DFT results

| Formula | Symmetry | Theory | Formation enthalpy [eV/atom] |
|---|---|---|---|
| TiW₂O₆ | No. 14 | DFT (r2SCAN) | -2.48 |
| Ho2ScHfB8 | P6/mmm | DFT-PBEsol | -0.83 |
| Ta5WSb2 | P4/mmm | DFT (r2SCAN) | 0.03 |
| K4Na2(O2)3 | Pbca | HSE06+D3 | -1.17 |
| Hf₁₀Ta₆C₁₅ | No. 229 | DFT-PBEsol | -0.90 |
| FrRbS | No. 166 | rev-vdW-DF2 | -1.04 |
| La₃V₂O₇ | No. 12 | DFT (r2SCAN) | -3.29 |
| Rb₇TlTe₄ | No. 166 | DFT (r2SCAN) | -1.08 |